## diamond cubic Si, sulfur–antimony complex (S_Si–Sb_Si), charge 0, spin 1/2, about C3v symmetry, nucleus: Si with 4 Si at 2.36 to 2.37 Å, 5.87 Å from the atom with the most spin, mean of 6 alike
r2SCAN on HSE06 geometries results
remark: the cell is far too small for this state; the isotropic part lacks core polarization
Si-29 contact hyperfine constant: -19.5 MHz
axial component b of the ²⁹Si hyperfine tensor (A∥ = a + 2b): -0.49 MHz